First-principles data

DFT-r2SCAN predicts that the δ-niobium dihydride (111) surface has a work function of 4.18 eV.